Calculations on a surface Ru atom (bonded to 6 Al and 4 Ru, and to C of the adsorbate; 0.1 Å above the adsorbate-free surface's top heavy atom; one of 2 alike) beside intact adsorbed RuCp2 on pristine RuAl(110) (areal coverage of 1.00 per square nanometer) with RPBE ΔSCF on r2SCAN+rVV10 geometries (remark: its lab check passed, but had no case like this; its calibration, in a metal, may not carry over; at best metastable, as a reacted form is lower) yield a core-level Ru 3d5/2 binding energy (from the Fermi level, calibrated to one measured line) of 278.68 eV. With RPBE ΔSCF on r2SCAN+rVV10 geometries, we obtain for a surface Ru atom (bonded to 9 Ru, and to N of the adsorbate; 1.2 Å below the adsorbate-free surface's top heavy atom) beside intact adsorbed aniline on Ru(0001) surface with a 1/4 ML p(2×2) oxygen adlayer in hcp hollow sites (areal coverage of 0.99 per square nanometer) (remark: its lab check passed, but had no case like this) a core-level Ru 3d5/2 binding energy (from the Fermi level, calibrated to one measured line) of 279.71 eV and a core-level Ru 3d5/2 binding-energy shift (relative to the substrate's own line) of -0.29 eV.